vacancy-compensated Lu-doped ZrO2 (monoclinic, P21/c) with 12.5% Lu on cation sites and 3.12% vacancies on O sites, stress-free, one quasi-random Zr28Lu4O62 cell
functional: DFT-PBEsol
remark: not checked against measurements
ΔE vs. Pca2_1: -38.2 meV per formula unit

(Al, Ta):HfO2, antipolar orthorhombic Pbca, Al/(all cations) = 6.25%, Ta/(all cations) = 6.25%, stress-free, one quasi-random Hf28Al2Ta2O64 cell
functional: HSE06 on r²SCAN+rVV10 geometries
remark: not checked against measurements
ΔE vs. Pca2_1: 9.4 meV per formula unit

tetragonal P42/nmc ZrO2 co-doped with Gd on 6.25% of cation sites and F on 3.12% of anion sites, stress-free, one quasi-random Zr30Gd2O62F2 cell
functional: r²SCAN+rVV10
remark: this method missed its lab check
ΔE vs. Pca2_1: 23.6 meV per formula unit

m-phase ZrO2 (P21/c) containing lanthanum at 3.12% and niobium at 3.12% of all cations, stress-free, one quasi-random Zr30LaNbO64 cell
functional: r²SCAN+rVV10
remark: not checked against measurements
ΔE vs. Pca2_1: -25.3 meV per formula unit

tetragonal P42/nmc Hf0.5Zr0.5O2 co-doped with Ga on 6.25% of cation sites and F on 3.12% of anion sites, stress-free, one quasi-random Hf15Zr15Ga2O62F2 cell
functional: DFT-r2SCAN
remark: the same calculation in r2SCAN+rVV10 missed its lab check
ΔE vs. Pca2_1: 29.9 meV per formula unit

tetragonal (P42/nmc) Hf0.5Zr0.5O2 with Ca on 6.25% of the cation sites and compensating vacancies on 3.12% of the O sites, stress-free, one quasi-random Hf15Zr15Ca2O62 cell
functional: DFT (LDA)
remark: the same calculation in r2SCAN+rVV10 missed its lab check; the tetragonal cell is distorted, and is tetragonal only on average
ΔE vs. Pca2_1: -29.4 meV per formula unit

tetragonal HfO2 (P42/nmc) whose cation sites are 3.12% Y and 3.12% Gd and whose O sites are 1.56% vacant for charge compensation, stress-free, one quasi-random Hf30YGdO63 cell
functional: r²SCAN+rVV10
remark: this method missed its lab check
ΔE vs. Pca2_1: 41.5 meV per formula unit

(Y, Nb):ZrO2, antipolar orthorhombic Pbca, Y/(all cations) = 12.5%, Nb/(all cations) = 12.5%, stress-free, one quasi-random Zr24Y4Nb4O64 cell
functional: DFT (LDA)
remark: not checked against measurements
ΔE vs. Pca2_1: -11.1 meV per formula unit

tetragonal P42/nmc Hf0.5Zr0.5O2 co-doped with Nb on 12.5% of cation sites and N on 6.25% of anion sites, stress-free, one quasi-random Hf14Zr14Nb4O60N4 cell
functional: DFT-PBEsol
remark: the same calculation in r2SCAN+rVV10 missed its lab check
ΔE vs. Pca2_1: 45.5 meV per formula unit

tetragonal (P42/nmc) Hf0.5Zr0.5O2 with Y on 6.25% of the cation sites, compensating vacancies on 1.56% of the O sites and uncompensated vacancies on 3.12% of the O sites, stress-free, one quasi-random Hf15Zr15Y2O61 cell
functional: DFT (LDA)
remark: the same calculation in r2SCAN+rVV10 missed its lab check
ΔE vs. Pca2_1: -10.7 meV per formula unit

ZrO2 + 6.25 at.% Co (cation basis), orthorhombic Pbca, antipolar, with 3.12% of O sites empty to balance the dopant charge, stress-free, one quasi-random Zr30Co2O62 cell
functional: r²SCAN+rVV10
remark: not checked against measurements
ΔE vs. Pca2_1: -10.3 meV per formula unit

tetragonal (P42/nmc) ZrO2 with Y on 3.12% of the cation sites, Sc on 3.12% of the cation sites and compensating vacancies on 1.56% of the O sites, stress-free, one quasi-random Zr30YScO63 cell
functional: r²SCAN+rVV10
remark: this method missed its lab check
ΔE vs. Pca2_1: 0.9 meV per formula unit

Al,Nb:HfO2, orthorhombic Pbcn, 3.12% Al + 3.12% Nb on cation sites, stress-free, one quasi-random Hf30AlNbO64 cell
functional: DFT-PBEsol
remark: not checked against measurements
ΔE vs. Pca2_1: 41.1 meV per formula unit

Hf0.5Zr0.5O2 + 6.25 at.% Mn (cation basis), orthorhombic Pbca, antipolar, with 3.12% of O sites empty to balance the dopant charge, stress-free, one quasi-random Hf15Zr15Mn2O62 cell
functional: DFT (LDA)
remark: not checked against measurements
ΔE vs. Pca2_1: -13.5 meV per formula unit

non-polar orthorhombic (Pbcn) HfO2 with Sn on 3.12% of the cation sites and uncompensated vacancies on 3.12% of the O sites, stress-free, one quasi-random Hf31SnO62 cell
functional: DFT (LDA)
remark: not checked against measurements
ΔE vs. Pca2_1: 118.7 meV per formula unit

Hf0.5Zr0.5O2:Te (6.25 cat%) in the monoclinic P21/c phase, stress-free, one quasi-random Hf15Zr15Te2O64 cell
functional: HSE06 on r²SCAN+rVV10 geometries
remark: not checked against measurements
ΔE vs. Pca2_1: -70.1 meV per formula unit